crystal	case	functional	remark	result
homogeneous gas-phase protolytic reaction between VOCl₃ and HI producing VOCl₂I and HCl	-	transition-state theory with Eckart tunneling on PBE0-D3(BJ)//ωB97X-D3(BJ)	the same calculation in ωB97M-V missed its lab check on rates	log₁₀[k∞(100 °C)/(cm³ molec⁻¹ s⁻¹)] -20.9; log₁₀[k∞(200 °C)/(cm³ molec⁻¹ s⁻¹)] -19.2; log₁₀[k∞(300 °C)/(cm³ molec⁻¹ s⁻¹)] -18.1; log₁₀[k∞(400 °C)/(cm³ molec⁻¹ s⁻¹)] -17.2
abstraction reaction VCl₄ + CH₃ → VCl₃ + CH₃Cl in the gas phase	-	transition-state theory with Eckart tunneling on PBE0-D3(BJ)//ωB97X-D3(BJ)	not checked against measurements	log₁₀[k∞(100 °C)/(cm³ molec⁻¹ s⁻¹)] -11.7; log₁₀[k∞(200 °C)/(cm³ molec⁻¹ s⁻¹)] -11.7; log₁₀[k∞(300 °C)/(cm³ molec⁻¹ s⁻¹)] -11.7; log₁₀[k∞(400 °C)/(cm³ molec⁻¹ s⁻¹)] -11.7
the gas-phase reaction Hf(MeCp)2(CH3)2 + SiH3OSiOSiH3 → Hf(Si(CH3)(OSiH3)2)(MeCp)2(CH3)	second reactant: a molecular model of a twofold Si, which is a silylene; surface modeled: silica	transition-state theory with Eckart tunneling on PBE0-D3(BJ)//ωB97X-D3(BJ)	not checked against measurements; overstated, as the saddle lies below the reactants	log₁₀[k∞(100 °C)/(cm³ molec⁻¹ s⁻¹)] -13.3; log₁₀[k∞(200 °C)/(cm³ molec⁻¹ s⁻¹)] -14.0; log₁₀[k∞(300 °C)/(cm³ molec⁻¹ s⁻¹)] -14.4; log₁₀[k∞(400 °C)/(cm³ molec⁻¹ s⁻¹)] -14.7
gas-phase protolysis MoH2Cp2 + CH3CH2OH → MoH(CH3CH2O)Cp2 + H2	-	transition-state theory with Eckart tunneling on PBE0-D3(BJ)//ωB97X-D3(BJ)	the same calculation in ωB97M-V missed its lab check on rates	log₁₀[k∞(100 °C)/(cm³ molec⁻¹ s⁻¹)] -44.6; log₁₀[k∞(200 °C)/(cm³ molec⁻¹ s⁻¹)] -38.3; log₁₀[k∞(300 °C)/(cm³ molec⁻¹ s⁻¹)] -34.2; log₁₀[k∞(400 °C)/(cm³ molec⁻¹ s⁻¹)] -31.2
exchange reaction WH(O)Cl₃(g) + SiH₄(g) → WH₂(O)Cl₂(g) + SiH₃Cl(g)	-	transition-state theory with Eckart tunneling on PBE0-D3(BJ)//ωB97X-D3(BJ) (ωB97X-V for some structures)	not checked against measurements; part of the path wasn't followed, so the barrier may be higher	log₁₀[k∞(100 °C)/(cm³ molec⁻¹ s⁻¹)] -23.1; log₁₀[k∞(200 °C)/(cm³ molec⁻¹ s⁻¹)] -21.1; log₁₀[k∞(300 °C)/(cm³ molec⁻¹ s⁻¹)] -19.8; log₁₀[k∞(400 °C)/(cm³ molec⁻¹ s⁻¹)] -18.8
gas-phase oxidative addition Ir(hfac)(CO)₂ + SiH₄ → IrH(SiH₃)(hfac)(CO)₂, hfac = 1,1,1,5,5,5-hexafluoropentane-2,4-dionate	hfac: hexafluoroacetylacetonate	transition-state theory with Eckart tunneling on PBE0-D3(BJ)//ωB97X-D3(BJ)	the same calculation in ωB97M-V missed its lab check on rates; may be far slower at low pressure	log₁₀[k∞(100 °C)/(cm³ molec⁻¹ s⁻¹)] -20.0; log₁₀[k∞(200 °C)/(cm³ molec⁻¹ s⁻¹)] -18.6; log₁₀[k∞(300 °C)/(cm³ molec⁻¹ s⁻¹)] -17.6; log₁₀[k∞(400 °C)/(cm³ molec⁻¹ s⁻¹)] -16.9
homogeneous gas-phase protolytic reaction between RhCl₃ and HBr producing RhBrCl₂ and HCl	-	transition-state theory with Eckart tunneling on PBE0-D3(BJ)//ωB97X-D3(BJ)	the same calculation in ωB97M-V missed its lab check on rates; a ground state's spin is unsure; overstated, as the saddle lies below the reactants	log₁₀[k∞(100 °C)/(cm³ molec⁻¹ s⁻¹)] -9.7; log₁₀[k∞(200 °C)/(cm³ molec⁻¹ s⁻¹)] -10.1; log₁₀[k∞(300 °C)/(cm³ molec⁻¹ s⁻¹)] -10.5; log₁₀[k∞(400 °C)/(cm³ molec⁻¹ s⁻¹)] -10.8
gas-phase silylation Pt(CH3)3Cp + SiH4 → Pt(SiH3)(CH3)2Cp + CH4	-	transition-state theory with Eckart tunneling on r2SCAN-D4//ωB97X-D3(BJ)	not checked against measurements; part of the path wasn't followed, so the barrier may be higher; a lower saddle may exist; one step's saddle wasn't found in DFT	log₁₀[k∞(100 °C)/(cm³ molec⁻¹ s⁻¹)] -31.0; log₁₀[k∞(200 °C)/(cm³ molec⁻¹ s⁻¹)] -27.4; log₁₀[k∞(300 °C)/(cm³ molec⁻¹ s⁻¹)] -25.0; log₁₀[k∞(400 °C)/(cm³ molec⁻¹ s⁻¹)] -23.3
homogeneous gas-phase protolytic reaction between Nb(NH₂)F₄ and NH₃ producing Nb(NH₂)₂F₃ and HF	-	transition-state theory with Eckart tunneling on ωB97M-V//ωB97X-D3(BJ)	this method missed its lab check on rates	log₁₀[k∞(100 °C)/(cm³ molec⁻¹ s⁻¹)] -21.6; log₁₀[k∞(200 °C)/(cm³ molec⁻¹ s⁻¹)] -19.8; log₁₀[k∞(300 °C)/(cm³ molec⁻¹ s⁻¹)] -18.6; log₁₀[k∞(400 °C)/(cm³ molec⁻¹ s⁻¹)] -17.7
the gas-phase protolysis NiCl2 + PH3 → Ni(PH2)Cl + HCl	-	transition-state theory with Eckart tunneling on PBE0-D3(BJ)//ωB97X-D3(BJ)	the same calculation in ωB97M-V missed its lab check on rates	log₁₀[k∞(100 °C)/(cm³ molec⁻¹ s⁻¹)] -20.7; log₁₀[k∞(200 °C)/(cm³ molec⁻¹ s⁻¹)] -18.8; log₁₀[k∞(300 °C)/(cm³ molec⁻¹ s⁻¹)] -17.6; log₁₀[k∞(400 °C)/(cm³ molec⁻¹ s⁻¹)] -16.7
the gas-phase silylation SnCl4 + Si2Cl6 → Sn(SiCl3)Cl3 + SiCl4	-	transition-state theory with Eckart tunneling on r2SCAN-D4//ωB97X-D3(BJ)	not checked against measurements	log₁₀[k∞(100 °C)/(cm³ molec⁻¹ s⁻¹)] -51.4; log₁₀[k∞(200 °C)/(cm³ molec⁻¹ s⁻¹)] -43.8; log₁₀[k∞(300 °C)/(cm³ molec⁻¹ s⁻¹)] -38.8; log₁₀[k∞(400 °C)/(cm³ molec⁻¹ s⁻¹)] -35.2
homogeneous gas-phase protolytic reaction between SiCl₂(CH₃)₂ and HCl producing SiCl₃CH₃ and CH₄	-	transition-state theory with Eckart tunneling on ωB97M-V//ωB97X-D3(BJ)	this method missed its lab check on rates	log₁₀[k∞(100 °C)/(cm³ molec⁻¹ s⁻¹)] -39.7; log₁₀[k∞(200 °C)/(cm³ molec⁻¹ s⁻¹)] -34.1; log₁₀[k∞(300 °C)/(cm³ molec⁻¹ s⁻¹)] -30.4; log₁₀[k∞(400 °C)/(cm³ molec⁻¹ s⁻¹)] -27.9
homogeneous gas-phase protolytic reaction between BBrF₂ and HF producing BF₃ and HBr	-	transition-state theory with Eckart tunneling on PBE0-D3(BJ)//ωB97X-D3(BJ)	the same calculation in ωB97M-V missed its lab check on rates	log₁₀[k∞(100 °C)/(cm³ molec⁻¹ s⁻¹)] -17.7; log₁₀[k∞(200 °C)/(cm³ molec⁻¹ s⁻¹)] -16.8; log₁₀[k∞(300 °C)/(cm³ molec⁻¹ s⁻¹)] -16.1; log₁₀[k∞(400 °C)/(cm³ molec⁻¹ s⁻¹)] -15.6
WBr₅ + (CH₃)₂NNH₂ → W(CH₃N(CH₃)NH)Br₄ + HBr (protonolysis, gas phase)	-	transition-state theory with Eckart tunneling on PBE0-D3(BJ)//ωB97X-D3(BJ)	the same calculation in ωB97M-V missed its lab check on rates; overstated, as the saddle lies below the reactants; strong spin-orbit coupling is left out	log₁₀[k∞(100 °C)/(cm³ molec⁻¹ s⁻¹)] -12.2; log₁₀[k∞(200 °C)/(cm³ molec⁻¹ s⁻¹)] -13.0; log₁₀[k∞(300 °C)/(cm³ molec⁻¹ s⁻¹)] -13.5; log₁₀[k∞(400 °C)/(cm³ molec⁻¹ s⁻¹)] -13.9
ReCl₅ + HN(CH₃)₂ → Re(N(CH₃)₂)Cl₄ + HCl (protonolysis, gas phase)	-	transition-state theory with Eckart tunneling on r2SCAN-D4//ωB97X-D3(BJ)	the same calculation in ωB97M-V missed its lab check on rates; strong spin-orbit coupling is left out	log₁₀[k∞(100 °C)/(cm³ molec⁻¹ s⁻¹)] -14.5; log₁₀[k∞(200 °C)/(cm³ molec⁻¹ s⁻¹)] -14.5; log₁₀[k∞(300 °C)/(cm³ molec⁻¹ s⁻¹)] -14.4; log₁₀[k∞(400 °C)/(cm³ molec⁻¹ s⁻¹)] -14.3
homogeneous gas-phase protolytic reaction between Ta(CH₃)₃Cl₂ and N₂H₄ producing Ta(NH₂NH)(CH₃)₃Cl and HCl	-	transition-state theory with Eckart tunneling on CCSD(T)//ωB97X-D3(BJ)	the same calculation in ωB97M-V missed its lab check on rates; one step's saddle wasn't found in DFT; its basis overbinds saddles with such heavy atoms, so the barrier is probably too low	log₁₀[k∞(100 °C)/(cm³ molec⁻¹ s⁻¹)] -14.5; log₁₀[k∞(200 °C)/(cm³ molec⁻¹ s⁻¹)] -14.5; log₁₀[k∞(300 °C)/(cm³ molec⁻¹ s⁻¹)] -14.4; log₁₀[k∞(400 °C)/(cm³ molec⁻¹ s⁻¹)] -14.4
homogeneous gas-phase protolytic reaction between TiBr₂I₂ and HI producing TiBrI₃ and HBr	-	transition-state theory with Eckart tunneling on PBE0-D3(BJ)//ωB97X-D3(BJ)	the same calculation in ωB97M-V missed its lab check on rates	log₁₀[k∞(100 °C)/(cm³ molec⁻¹ s⁻¹)] -20.0; log₁₀[k∞(200 °C)/(cm³ molec⁻¹ s⁻¹)] -18.5; log₁₀[k∞(300 °C)/(cm³ molec⁻¹ s⁻¹)] -17.5; log₁₀[k∞(400 °C)/(cm³ molec⁻¹ s⁻¹)] -16.7
abstraction reaction SnCl₂ + CH₃ → SnCl + CH₃Cl in the gas phase	-	transition-state theory with Eckart tunneling on PBE0-D3(BJ)//ωB97X-D3(BJ)	-	log₁₀[k∞(100 °C)/(cm³ molec⁻¹ s⁻¹)] -20.1; log₁₀[k∞(200 °C)/(cm³ molec⁻¹ s⁻¹)] -18.5; log₁₀[k∞(300 °C)/(cm³ molec⁻¹ s⁻¹)] -17.4; log₁₀[k∞(400 °C)/(cm³ molec⁻¹ s⁻¹)] -16.7
gas-phase protolysis Rh(EtCp)(CO)2 + HCOOH → Rh(HCOO)(CO)₂ + EtCpH	EtCpH: 1-ethylcyclopentadiene	transition-state theory with Eckart tunneling on PBE0-D3(BJ)//ωB97X-D3(BJ)	the same calculation in ωB97M-V missed its lab check on rates; part of the path wasn't followed, so the barrier may be higher	log₁₀[k∞(100 °C)/(cm³ molec⁻¹ s⁻¹)] -26.7; log₁₀[k∞(200 °C)/(cm³ molec⁻¹ s⁻¹)] -24.3; log₁₀[k∞(300 °C)/(cm³ molec⁻¹ s⁻¹)] -22.7; log₁₀[k∞(400 °C)/(cm³ molec⁻¹ s⁻¹)] -21.5
homogeneous gas-phase protolytic reaction between MoCl₃F and HF producing MoCl₂F₂ and HCl	-	transition-state theory with Eckart tunneling on r2SCAN-D4//ωB97X-D3(BJ)	the same calculation in ωB97M-V missed its lab check on rates	log₁₀[k∞(100 °C)/(cm³ molec⁻¹ s⁻¹)] -18.0; log₁₀[k∞(200 °C)/(cm³ molec⁻¹ s⁻¹)] -16.9; log₁₀[k∞(300 °C)/(cm³ molec⁻¹ s⁻¹)] -16.2; log₁₀[k∞(400 °C)/(cm³ molec⁻¹ s⁻¹)] -15.6
exchange reaction WOCl₄(g) + Ga(CH₃)₃(g) → WO(CH₃)Cl₃(g) + Ga(CH₃)₂Cl(g)	-	transition-state theory with Eckart tunneling on PBE0-D3(BJ)//ωB97X-D3(BJ)	not checked against measurements; one step's saddle wasn't found in DFT; overstated, as the saddle lies below the reactants	log₁₀[k∞(100 °C)/(cm³ molec⁻¹ s⁻¹)] -15.9; log₁₀[k∞(200 °C)/(cm³ molec⁻¹ s⁻¹)] -15.8; log₁₀[k∞(300 °C)/(cm³ molec⁻¹ s⁻¹)] -15.7; log₁₀[k∞(400 °C)/(cm³ molec⁻¹ s⁻¹)] -15.5
exchange reaction GeCl(CH₃)₃(g) + Al(CH₃)₃(g) → Ge(CH₃)₄(g) + Al(CH₃)₂Cl(g)	-	transition-state theory with Eckart tunneling on ωB97M-V//ωB97X-D3(BJ)	not checked against measurements	log₁₀[k∞(100 °C)/(cm³ molec⁻¹ s⁻¹)] -24.5; log₁₀[k∞(200 °C)/(cm³ molec⁻¹ s⁻¹)] -22.5; log₁₀[k∞(300 °C)/(cm³ molec⁻¹ s⁻¹)] -21.2; log₁₀[k∞(400 °C)/(cm³ molec⁻¹ s⁻¹)] -20.2
homogeneous gas-phase protolytic reaction between Ti(CH₃)Cl₃ and N₂H₄ producing Ti(NH₂NH)Cl₃ and CH₄	-	transition-state theory with Eckart tunneling on PW6B95-D3(BJ)//ωB97X-D3(BJ)	the same calculation in ωB97M-V missed its lab check on rates	log₁₀[k∞(100 °C)/(cm³ molec⁻¹ s⁻¹)] -18.0; log₁₀[k∞(200 °C)/(cm³ molec⁻¹ s⁻¹)] -17.4; log₁₀[k∞(300 °C)/(cm³ molec⁻¹ s⁻¹)] -17.0; log₁₀[k∞(400 °C)/(cm³ molec⁻¹ s⁻¹)] -16.6
formation of IrH(SiH₂Cl)Cl(CO)₃ from IrH(CO)₃ and SiH₂Cl₂ by gas-phase oxidative addition	-	transition-state theory with Eckart tunneling on PBE0-D3(BJ)//ωB97X-D3(BJ)	the same calculation in ωB97M-V missed its lab check on rates; may be far slower at low pressure	log₁₀[k∞(100 °C)/(cm³ molec⁻¹ s⁻¹)] -22.7; log₁₀[k∞(200 °C)/(cm³ molec⁻¹ s⁻¹)] -21.2; log₁₀[k∞(300 °C)/(cm³ molec⁻¹ s⁻¹)] -20.2; log₁₀[k∞(400 °C)/(cm³ molec⁻¹ s⁻¹)] -19.5
AlH(CH₃)₂ + CH₃CH(CH₃)OH → Al(CH₃CH(CH₃)O)(CH₃)₂ + H₂ (protonolysis, gas phase)	-	transition-state theory with Eckart tunneling on CCSD(T)//ωB97X-D3(BJ)	the same calculation in ωB97M-V missed its lab check on rates; overstated, as the saddle lies below the reactants	log₁₀[k∞(100 °C)/(cm³ molec⁻¹ s⁻¹)] -11.0; log₁₀[k∞(200 °C)/(cm³ molec⁻¹ s⁻¹)] -11.9; log₁₀[k∞(300 °C)/(cm³ molec⁻¹ s⁻¹)] -12.5; log₁₀[k∞(400 °C)/(cm³ molec⁻¹ s⁻¹)] -12.9
abstraction Zn(CH₃)₂(g) + O(g) → Zn(CH₂)(CH₃)(g) + OH(g)	-	transition-state theory with Eckart tunneling on CCSD(T)//ωB97X-D3(BJ)	this method's rates of abstraction were about tenfold off measurements; in ωB97M-V at 300 °C it's limited by collisions, so only an upper bound; overstated, as the saddle lies below the reactants; the pair may be trapped as a complex; its basis overbinds saddles with such heavy atoms, so the barrier is probably too low	log₁₀[k∞(100 °C)/(cm³ molec⁻¹ s⁻¹)] -9.2; log₁₀[k∞(200 °C)/(cm³ molec⁻¹ s⁻¹)] -9.2; log₁₀[k∞(300 °C)/(cm³ molec⁻¹ s⁻¹)] -9.1; log₁₀[k∞(400 °C)/(cm³ molec⁻¹ s⁻¹)] -9.1
gas-phase reaction Hf(CH3O)(MeCp)2(CH3) + cyclo[OSiH2OSiH2OSiH2] → Hf(OSiH2OSiH2OSiH2(cyclo[C(CH3)CHCHCHCH]))(CH3O)(MeCp)(CH3)	second reactant: a molecular model of a siloxane ring of three Si; surface modeled: silica	transition-state theory with Eckart tunneling on PW6B95-D3(BJ)//ωB97X-D3(BJ)	not checked against measurements; a far lower saddle may exist	log₁₀[k∞(100 °C)/(cm³ molec⁻¹ s⁻¹)] -38.5; log₁₀[k∞(200 °C)/(cm³ molec⁻¹ s⁻¹)] -33.8; log₁₀[k∞(300 °C)/(cm³ molec⁻¹ s⁻¹)] -30.7; log₁₀[k∞(400 °C)/(cm³ molec⁻¹ s⁻¹)] -28.4
gas-phase ligand exchange MoH2(EtCp)2 + Al(CH3)3 → MoH(EtCp)2(CH3) + AlH(CH3)2	-	transition-state theory with Eckart tunneling on PBE0-D3(BJ)//ωB97X-D3(BJ)	not checked against measurements	log₁₀[k∞(100 °C)/(cm³ molec⁻¹ s⁻¹)] -35.9; log₁₀[k∞(200 °C)/(cm³ molec⁻¹ s⁻¹)] -31.7; log₁₀[k∞(300 °C)/(cm³ molec⁻¹ s⁻¹)] -28.9; log₁₀[k∞(400 °C)/(cm³ molec⁻¹ s⁻¹)] -26.9
exchange reaction Pt(CH₂CHCH₂)₂(g) + GeH₄(g) → PtH(CH₂CHCH₂)(g) + GeH₃CH₂CHCH₂(g)	-	transition-state theory with Eckart tunneling on PBE0-D3(BJ)//ωB97X-D3(BJ)	not checked against measurements	log₁₀[k∞(100 °C)/(cm³ molec⁻¹ s⁻¹)] -24.0; log₁₀[k∞(200 °C)/(cm³ molec⁻¹ s⁻¹)] -21.7; log₁₀[k∞(300 °C)/(cm³ molec⁻¹ s⁻¹)] -20.3; log₁₀[k∞(400 °C)/(cm³ molec⁻¹ s⁻¹)] -19.2
gas-phase oxidative addition WCp2 + HCl → WHCp2Cl	-	transition-state theory with Eckart tunneling on r2SCAN-D4//ωB97X-D3(BJ)	the same calculation in ωB97M-V missed its lab check on rates; needs a change of spin, so may be far slower; overstated, as the saddle lies below the reactants; may be far slower at low pressure; strong spin-orbit coupling is left out	decadic logarithm of the infinite-pressure rate coefficient in cm³ s⁻¹ molecule⁻¹ for the triplet route at 300 °C -9.8; decadic logarithm of the infinite-pressure rate coefficient in cm³ s⁻¹ molecule⁻¹ for the triplet route at 400 °C -10.1
gas-phase abstraction Ru(CH3)Cp(CO)2 + O → Ru(CH2)Cp(CO)2 + OH	-	transition-state theory with Eckart tunneling on r2SCAN-D4//ωB97X-D3(BJ)	not checked against measurements; one step's saddle wasn't found in DFT	log₁₀[k∞(100 °C)/(cm³ molec⁻¹ s⁻¹)] -9.2; log₁₀[k∞(200 °C)/(cm³ molec⁻¹ s⁻¹)] -9.2; log₁₀[k∞(300 °C)/(cm³ molec⁻¹ s⁻¹)] -9.2; log₁₀[k∞(400 °C)/(cm³ molec⁻¹ s⁻¹)] -9.3
exchange reaction SiHCl₃(g) + BBr₃(g) → SiHBrCl₂(g) + BBr₂Cl(g)	-	transition-state theory with Eckart tunneling on r2SCAN-D4//ωB97X-D3(BJ)	not checked against measurements	log₁₀[k∞(100 °C)/(cm³ molec⁻¹ s⁻¹)] -32.2; log₁₀[k∞(200 °C)/(cm³ molec⁻¹ s⁻¹)] -28.6; log₁₀[k∞(300 °C)/(cm³ molec⁻¹ s⁻¹)] -26.2; log₁₀[k∞(400 °C)/(cm³ molec⁻¹ s⁻¹)] -24.5